We ran HSE06 on r2SCAN geometries on an O atom (bonded to 2 Ga and 1 Zn; 2.78 Å from the defect) at an O vacancy (charge +2; the missing O was bonded to 2 Ga and 1 Zn; nearest metals Ga at 2.2 Å, Zn at 2.3 Å, Ga at 2.6 Å, Zn at 3.0 Å and Ga at 3.3 Å) in amorphous InGaZnO4 with a low mass density of 5.24 g cm⁻³ (remark: such values missed their lab check; a learned potential made the glass; the structure isn't a minimum in HSE06; includes a lasting rearrangement of the glass) and found that its ¹⁷O C_Q is 5.99 MHz.